crystal & space group & method & reflectance (450 nm) [%] & reflectance (550 nm) [%] & reflectance (633 nm) [%] & reflectance (650 nm) [%] \\
\hline
ZnPd$_5$Sr$_4$P$_6$ & Immm, #71 & DFT (r2SCAN) & 39 & 38 & 40 & 40 \\